PBEsol ΔSCF on r2SCAN geometries run on m-phase HfO2(001) contacted on both sides by Ti3AlC(001), Al atom (bonded to 1 O at 1.83 Å and 8 Ti at 2.67 to 3.16 Å; bonded to the added O; 4.1 Å into the electrode from the electrode's outer plane) at interstitial O (4.1 Å into the electrode from the electrode's outer plane) in a stack (remark: atoms' shifts narrowly missed their lab check; one small model of the interface; the stack's own moments are left out; the frozen core made Al's shifts 12% off in test molecules) finished: Al 2p BE shift vs. the same atom without the defect = 0.51 eV, initial-state component of the Al 2p CLS vs. the same atom in the defect-free cell = 0.41 eV, final-state contribution to the Al 2p core-level shift relative to the same atom without the defect = 0.10 eV
r2SCAN+rVV10 run on I/NiAl(110) with 13.0 I atoms nm⁻² adsorbed on the originally clean surface, cell area 0.92 nm² (remark: a rebuilt layer, which a real surface needn't reach) finished: mean q_Bader(Al) before modification, lifted surface Al bonded to 4 added I atoms = 1.51 e, post-modification mean Bader charge, lifted surface Al bonded to 4 added I = 2.15 e
ωB97X-D3(BJ) run on the gas-phase oxidative addition Rh(C2H4)Cp + HCl → RhH(C2H4)CpCl finished: q(Rh) (Hirshfeld, reactant 1) = 0.31 e, length of the chlorine–hydrogen bond that reacts in the second reactant = 1.28 angstrom, BO_Mayer(Cl–H) of the reacting bond in reactant 2 = 0.99, q(Cl) (Hirshfeld, second reactant) = -0.13 e
DD-PBE0 on HSE06 geometries run on m-HfO2, Mn dopant on a Hf site, charge 0, spin 3/2, about C1 symmetry, nucleus: Mn with 6 O at 1.84 to 2.16 Å, part of the defect and with the most spin (remark: not checked against measurements; the sign means little, as η is near 1) finished: ⁵⁵Mn NQCC (eQV_zz/h) = 14.2 MHz
PBEsol on HSE06 geometries run on alpha-Al2O3 (space group R-3c), interstitial W, charge +1, spin 1/2, about Ci symmetry, nucleus: Al with 6 O at 1.83 to 1.98 Å, 3.69 Å from the atom with the most spin, mean of 2 alike (remark: the sign means little, as η is near 1) finished: ²⁷Al quadrupolar coupling constant = 2.91 MHz
DFT (r2SCAN) run on Si on Hf's site in a stack of monoclinic HfO2(010) between W(110) electrodes with 5.6 more O per nm², 2.0 Å from the electrode's outer plane at interface 1, at a site bonded to 6 O, 9.4×10¹³ per cm² (remark: one site in one model; includes another atom's leaving its site) finished: Bader electrons gained by the electrode from the defect = -0.46, d_min of the Si atom (bond to O) = 1.64 angstrom, Bader charge on Si = 2.31 e
PBEsol + Boltzmann transport run on bcc Mo(110) roughened by a compact island of about half a monolayer of its own atoms, slab cell with in-plane area A = 112 Å^2 (remark: the same calculation in r2SCAN missed its lab check) finished: complement of the specularity parameter, 1 - p (0 for specular scattering) = 0.789, surface-scattering contribution to the resistivity–thickness product per surface, thick-film limit, averaged over current directions = 8.09 μΩ cm nm, (ρ_film − ρ0)·t/2 for a thick film with two identical surfaces, j ∥ [001] = 9.26 μΩ cm nm, (ρ_film − ρ0)·t/2 for a thick film with two identical surfaces, j ∥ [1-10] = 6.90 μΩ cm nm
LAK on r2SCAN geometries run on non-crystalline In–Ga–Zn oxide with [In]:[Ga]:[Zn] = 10:1:1, In atom (bonded to 5 O; 3.32 Å from the defect) at interstitial H (charge -1; as H on metal; nearest metals In at 1.9 Å, In at 1.9 Å, In at 2.4 Å, Zn at 2.7 Å and In at 3.0 Å) (remark: such values missed their lab check, which had only other elements; a learned potential made the glass; usually not the lowest form at this charge) finished: quadrupole coupling constant C_Q of ¹¹⁵In = 193 MHz
transition-state theory on ωB97M-V//r2SCAN+rVV10 run on a-SiO2 with a surface OH coverage of 4.1 per nm², reaction O-[C3H9Si]* + MoO2Cl2 → O-MoO2Cl* + [C3H9Si]Cl at a full inhibitor layer of (dimethylamino)trimethylsilane (bound by SiMe3(NMe2) + H* → SiC3H9* + C2H7N; 2.8 per nm²), less one molecule per cell,, 1.45 nm² slab cell, gas phase at 10 Pa (remark: not checked against measurements; one patch of a glass that a learned potential made; the slab has a lower form; with estimated vibrations) finished: log10 of net reaction events per site per second at 250 °C, disregarding competing reactions = -8.2, log10 of net reaction events per site per second at 400 °C, disregarding competing reactions = -6.4, log10 of net reaction events per site per second at 550 °C, disregarding competing reactions = -5.3
transition-state theory on RPBE//r2SCAN+rVV10 run on (0001) face of beta-Si3N4 carrying 6.0 OH and 6.0 NH groups per square nanometer, etch step (*N)2(*NH)Si(OH) + H2O(g) → (*N)2Si(OH)2···*NH2 (H2O adding across the Si-N back bond (to *NH)), in-plane cell area of 1.50 nm² (remark: r2SCAN+rVV10 missed its lab check on barriers; the surface is metastable, as it has a lower form) finished: base-10 logarithm of the reaction rate in s⁻¹ per unoccupied site, starting from the gaseous reactant at 1 Torr and 25 °C = -33.3, base-10 logarithm of the reaction rate in s⁻¹ per unoccupied site, starting from the gaseous reactant at 1 Torr and 250 °C = -18.2, base-10 logarithm of the reaction rate in s⁻¹ per unoccupied site, starting from the gaseous reactant at 1 Torr and 600 °C = -10.0, log10 of the forward rate constant (s⁻¹) at 25 °C, starting from the adsorbed reactant = -25.5
RPBE on r2SCAN geometries run on Cu on Ti's site in amorphous TiSi, mean over sites (remark: not checked against measurements; a learned potential made the glass; other atoms move most in some hops; sites were chosen for an easy hop of the host's atom) finished: migration barrier into a neighboring Ti vacancy = 0.13 eV
HSE06 (partly with r2SCAN force constants) + T-matrix and Boltzmann transport run on zinc-blende AlP (space group F-43m), Sn on P's site, charge -1, no free-carrier scattering, 1e20 defects/cm³ (remark: the same calculation in r2SCAN missed its lab check on dopants that give free carriers) finished: average phonon-defect scattering rate at 1 THz due to the mass difference only = 0.43 ns⁻¹, average phonon-defect scattering rate at 1.5 THz due to the mass difference only = 3.1 ns⁻¹, average phonon-defect scattering rate at 2 THz due to the mass difference only = 18 ns⁻¹, average phonon-defect scattering rate at 3 THz due to the mass difference only = 210 ns⁻¹, average phonon-defect scattering rate at 4 THz due to the mass difference only = 72 ns⁻¹, average phonon-defect scattering rate at 6 THz due to the mass difference only = 49 ns⁻¹
r2SCAN+rVV10 run on Ba-doped monoclinic ZrO2 (P21/c) with Ba on 3.12% of cation sites and charge-compensating vacancies on 1.56% of O sites, on a (001) polar-phase template at -2% epitaxial strain, in its own energetically favored orientation, one Zr31BaO63 quasirandom configuration finished: effective coordination number of Ba = 5.9, average first-shell bond length of Ba = 2.547 angstrom, effective coordination number of Zr = 6.5, average first-shell bond length of Zr = 2.122 angstrom, effective coordination number of O = 3.3, average first-shell bond length of O = 2.122 angstrom
rev-vdW-DF2//r2SCAN+rVV10 run on (111)-oriented β-PbF2 surface, reaction Pb(hfac)* + F* → Pb vacancy + PbF(hfac)(g) at a top Pb atom (originally bonded to 7 F), cell area 1.35 nm² (remark: not checked against measurements; the vacancy's form may be peculiar to r2SCAN+rVV10) finished: E_des of the etch product = 2.85 eV
ωB97M-V//ωB97X-D3(BJ) run on the gas-phase dissociation Si(CH2tBu)F3 → Si(CH2tBu)F2 + F (remark: not checked against measurements) finished: BDE(0 K) = 7.05 eV
r2SCAN+rVV10 run on (Ca, Zr)-codoped w-AlN with Ca on 16.7% and Zr on 16.7% of cation sites, (0001) thin film under +1% biaxial strain, one quasirandom Al32Ca8Zr8N48 supercell (remark: not checked against measurements) finished: ε⊥^S (static, E ⊥ c) = 10.36, clamped static relative permittivity along the c axis = 13.71
rev-vdW-DF2 run on SiH2N(C(CH3)(NCH(CH3)2))(CH(CH3)2) on the silicon-terminated face of (111)-oriented CoSi2 finished: shortest interfacial N–Si bond, adsorbate N to surface Si = 1.93 angstrom, shortest interfacial Si–Co bond, adsorbate Si to surface Co = 2.27 angstrom, d_min(Si_ads-Si_surf) = 2.70 angstrom, longest C–C bond in the adsorbed species = 1.54 angstrom, maximum C–N bond distance in the adsorbate = 1.49 angstrom, adsorbate N–Si bond length = 1.84 angstrom
DFT (r2SCAN) run on non-crystalline In–Ga–Zn oxide with [In]:[Ga]:[Zn] = 3:1:1, Zn atom (bonded to 4 O; 2.60 Å from the defect) at interstitial H (charge +1; as a hydroxyl; nearest metals In at 2.5 Å, Zn at 2.6 Å, In at 2.8 Å, In at 2.8 Å and Zn at 2.8 Å) (remark: such values missed their lab check; a learned potential made the glass; includes a lasting rearrangement of the glass) finished: ⁶⁷Zn quadrupole coupling C_Q (eQV_zz/h) = 23.2 MHz, electric-field-gradient (EFG) asymmetry η = 0.57
RPBE run on Sb substituting for Si at the coherent interface of C54 TiSi2(001) with O-terminated α-quartz SiO2(0001), one solute atom per 0.59 nm², matched at 1:1 surface cells, rotated by 0.1°, SiO2 strained by -2.9% and -3.4%, with a the shortest axis and c the longest (remark: not checked against measurements; an idealized interface, with no sites tried inside the SiO2) finished: minimum segregation energy over all sites, relative to a substitutional site in bulk TiSi2 (negative if bound) = -0.97 eV
r2SCAN ΔSCF on HSE06 geometries run on SiO2 on Si(001) (model 3), Si atom (bonded to 2 O at 1.64 to 1.92 Å and 2 Si at 2.35 to 2.38 Å; 4.1 Å from the defect's centre; 0.9 Å into the Si from the interface) at a Si vacancy (charge 0; 0.6 Å into the Si from the interface) in a stack (remark: atoms' shifts narrowly missed their lab check; one small model of the interface; includes a wider rearrangement of the stack; atoms move off their sites; the frozen core made Si's shifts 12% too large in test molecules) finished: Si 2p BE shift vs. the same atom without the defect = 0.21 eV
harmonic transition-state theory on r2SCAN+rVV10//rev-vdW-DF2 run on decomposition of SiH3Br* to SiH3* + Br* over silicon-terminated C54 TiSi2(111) with additional preadsorbed silicon (17.6 atoms/nm²), A = 1.36 nm² (remark: the same calculation in rev-vdW-DF2 missed its lab check on clean surfaces' barriers; the surface itself rearranges; the layer rearranges into a lower form than its reference; the layer has a lower arrangement that the search missed; counts from the reactant's rearranged layer; the search may have missed a lower arrangement of the layer) finished: lg(k_fwd/s⁻¹) at 200 °C = 8.7, lg(k_fwd/s⁻¹) at 300 °C = 9.2, lg(k_fwd/s⁻¹) at 400 °C = 9.6, log10 of the reverse reaction rate per site in s⁻¹ at unit coverages and 300 °C = -4.7
r2SCAN+rVV10//PBE0-D3(BJ) run on gas-phase reaction AlHF2 → AlF + HF (remark: the same calculation in ωB97M-V missed its lab check) finished: reaction enthalpy at 298 K = 257.0 kJ mol⁻¹
PBE0-D3(BJ)//ωB97X-D3(BJ) run on the gas-phase dissociative electron attachment e⁻ + C2F3 → C2F2 + F⁻, parent molecule: trifluorovinyl radical (remark: not checked against measurements) finished: Eth (thermochemical, 0 K) = 0.11 eV
harmonic transition-state theory on RPBE//rev-vdW-DF2 run on dissociation of adsorbed CH2CHCCH into adsorbed CH2CHCC and H on Mo/N-terminated β-Mo2N(001) (remark: the program warned about an electronic state) finished: lg(k_fwd/s⁻¹) at 200 °C = 8.8, lg(k_fwd/s⁻¹) at 300 °C = 9.5, lg(k_fwd/s⁻¹) at 400 °C = 10.0, log10 of the reverse reaction rate per site in s⁻¹ at unit coverages and 300 °C = 8.1, log10 of the reactive sticking coefficient at 300 °C = 0.0
LAK on r2SCAN+rVV10 geometries run on 2H-MoSe2:Ta (P63/mmc, [Ta] = 6.7×10²⁰ cm⁻³, 4.17% of Mo sites), bulk layered structure, periodically repeated neutral impurities, r2SCAN+rVV10 lattice of the pure host, spin-orbit coupling not included (remark: not checked against measurements) finished: free-hole density normalized to the dopant density (p/N_dop) = 1
ωB97M-V//ωB97X-D3(BJ) run on gaseous SbCl2(NMe2), name: dichloro(dimethylamido)antimony finished: cation energy change on optimisation from the neutral molecule's geometry = -0.64 eV
harmonic transition-state theory on r2SCAN+rVV10//rev-vdW-DF2 run on decomposition of surface-bound C2H5 to surface-bound CH3 and CH2 on aluminum-terminated RuAl(100) (remark: the same calculation in rev-vdW-DF2 missed its lab check on barriers) finished: lg(k_fwd/s⁻¹) at 200 °C = -11.5, lg(k_fwd/s⁻¹) at 300 °C = -7.1, lg(k_fwd/s⁻¹) at 400 °C = -4.0, log10 of the reverse reaction rate per site in s⁻¹ at unit coverages and 300 °C = -3.1
ωB97M-V//ωB97X-D3(BJ) run on gaseous MoO2(OH)2, name: dihydroxodioxomolybdenum finished: contribution of molybdenum 4d atomic orbitals to the molecular orbital holding the excess electron in the relaxed anion = 64 %, contribution of oxygen 2p atomic orbitals to the molecular orbital holding the excess electron in the relaxed anion = 23 %, contribution of molybdenum 5s atomic orbitals to the molecular orbital holding the excess electron in the relaxed anion = 5 %, added-electron orbital character not attributable to occupied free-atom shells (geometry-optimized anion) = 5 %, √⟨r²⟩ of the excess-electron orbital at the anion's equilibrium structure = 1.5 angstrom
DFT (r2SCAN) run on non-crystalline In–Ga–Zn oxide with [In]:[Ga]:[Zn] = 3:2:1, In atom (bonded to 5 O; 3.68 Å from the defect) at interstitial H (charge +1; as a hydroxyl; nearest metals Ga at 2.4 Å, In at 2.6 Å, In at 2.9 Å, In at 2.9 Å and In at 3.1 Å) (remark: such values missed their lab check, which had only other elements; a learned potential made the glass; includes a lasting rearrangement of the glass) finished: quadrupole coupling constant C_Q of ¹¹⁵In = -403 MHz, electric-field-gradient (EFG) asymmetry η = 0.20
DFT (r2SCAN) run on InGaZnO4 in the amorphous state, O atom (bonded to 2 In and 1 Ga; 3.30 Å from the defect) at an O vacancy holding one H (charge -1; as H on metal; the missing O was bonded to 2 Ga and 1 Zn; nearest metals In at 2.0 Å, In at 2.1 Å, In at 2.4 Å, Ga at 2.8 Å and Ga at 3.5 Å) (remark: such values missed their lab check; a learned potential made the glass; it may ionize in a larger cell; metals trap two of the electrons, and in HSE06 such forms are almost never as stable as charge +1) finished: C_Q(¹⁷O) = 5.30 MHz, electric-field-gradient (EFG) asymmetry η = 0.37
DFT-PBEsol run on polar o-ZrO2 with 9.38% of the cations replaced by Ge, zero stress, single Zr29Ge3O64 SQS cell, homogeneous polarization switching with polar and spacer layers interchanged (remark: not checked against measurements; the polar phase is strongly distorted) finished: ferroelectric switching barrier = 7.1 meV per formula unit, relative energy of the reversed state (initial state = 0, dopants not redistributed) = -0.9 meV per formula unit, half of the polarisation reversal 2P_s along the c-axis = 39.2 μC/cm²
rev-vdW-DF2 run on loss of one H atom from adsorbed CH2CH(C)O to the Rh(211) surface, leaving CHCH(C)O* and H* finished: breaking C-H bond distance at the TS = 1.48 angstrom, imaginary frequency of the transition state (magnitude, rigid slab) = 805 cm-1, net adsorbate charge at the transition state from Bader analysis = -0.84 e, ZPE correction to the forward barrier = -0.20 eV